SrMg2Rh2 in P4/mbm
functional: LAK
density of states within about 0.4 eV of the Fermi level: 0.472 states/eV per atom

cesium thallium vanadium selenide Cs2TlVSe4 in I-42m, no. 121, Cd on the Tl site, on 1 of 4 sublattice sites
functional: PBEsol
net spin moment of the cell: 1 μB
largest spin moment on one atom: 0.473 μB

tantalum molybdenum nitride TaMoN in P4/nmm, no. 129, Mg on the Mo site, on 1 of 8 sublattice sites
functional: r2SCAN
density of states within about 0.4 eV of the Fermi level: 0.318 states/eV per atom

Co2Pt3Ni intermetallic in P-3m1, no. 164, (0001) surface, 6.4 Å slab
functional: PBEsol
largest spin moment on one atom: 2.030 μB

Mg6STe3Se2 in C2/m, no. 12
functional: PBEsol
remark: doubtful
electron effective mass: 0.26 m_e

Ga8TeSe3S4 in Pm, Br substituting for S (site 1 of 4), 1 in 8
functional: HSE06+D3(BJ)
calculated widest gap near the Fermi level: 0.750 eV
calculated gap between filled and empty levels: 0.000 eV

ordered In0.625Ga0.375As0.375Sb0.625 in Cm, no. 8
functional: HSE06
calculated gap between filled and empty levels: 0.000 eV

rhombohedral Fe3B7O13Cl, neutral missing B atom (site 2 of 3), 48-atom supercell, elemental reference states
functional: HSE06
remark: doubtful: it includes the strain energy of another functional's geometry
formation energy: 8.49 eV

W2Al5 intermetallic in P4/mbm, no. 127, (100) surface, 4.6 Å slab
functional: WC
density of states within about 0.2 eV of the Fermi level: 0.704 states/eV per atom

MoCo2Al intermetallic in P4/mmm, no. 123, (110) surface, 5.7 Å slab
functional: MS1
density of states within about 0.2 eV of the Fermi level: 0.949 states/eV per atom

strontium palladium manganese germanide SrPdMnGe2 in I-4m2, no. 119, (100) surface, 4.3 Å slab
functional: PBEsol
work function: 3.41 eV

In3P2Sb(110) in Cmc21, no. 36, 12.7 Å slab
functional: HSE06
mean distance to the nearest neighbour: 2.578 Å
distance between the film's outermost nuclei: 11.95 Å
shortest distance between two atoms: 2.479 Å

Ag2Al intermetallic in Cm, no. 8, (010) surface, 4.4 Å slab
functional: r2SCAN
mean distance to the nearest neighbour: 2.684 Å
distance between the film's outermost nuclei: 2.911 Å
shortest distance between two atoms: 2.599 Å

zirconium iron silicide ZrFe10Si2 in C2/m, no. 12, neutral missing Si atom, 26-atom supercell, elemental reference states
functional: r2SCAN
formation energy: 3.50 eV

Ag2Cr2SiS6 in C2/m, no. 12
functional: PBEsol
remark: not the ground state
volume: 19.5 Å³/atom

Zr2TaSe2S3Te in Cm, no. 8
functional: r²SCAN+D3(BJ)
mean distance from Se to its 3 nearest neighbours: 2.641 Å
mean distance from S to its 3 nearest neighbours: 2.536 Å

MgYRh intermetallic in Pnma, no. 62, (001) surface, 12.7 Å slab
functional: TM
calculated band gap: 0.00 eV

Ti5Ir3 intermetallic in P4/mmm, no. 123, Mo on the Ti site (site 3 of 3), on 1 of 20 sublattice sites
functional: MACE-MPA-0 (machine-learned potential)
substitution energy: 1.21 eV

lithium gold carbide LiAuC2 in P-6m2, no. 187, (11-20) surface, 9.4 Å slab
functional: HSE06
ionization potential: 6.67 eV

Fe2ZnGa intermetallic in P4/mmm, no. 123, neutral missing Fe atom, 32-atom supercell, elemental reference states
functional: PBEsol
formation energy: 0.82 eV

InAl2P2Sb in P3m1, (11-20) surface, 6.1 Å film
functional: LDA
ionization potential: 5.15 eV

aluminum germanide Al6Ge5 in R-3c, no. 167, Ru on the Al site, on 1 of 24 sublattice sites
functional: r2SCAN
calculated gap between filled and empty levels: 0.000 eV

palladium nickel germanide Pd3NiGe4 in Pm, no. 6, Sn on the Ge site (next to 2 Ge, 2 Ni and 4 Pd), on 1 of 16 sublattice sites
functional: vdW-DF3-opt1
remark: doubtful: it includes the strain energy of another functional's geometry
substitution energy: 0.11 eV

SrPtAuIn intermetallic in R3m, no. 160, neutral Pt-on-In antisite, 32-atom supercell, elemental reference states
functional: r2SCAN
formation energy: 0.34 eV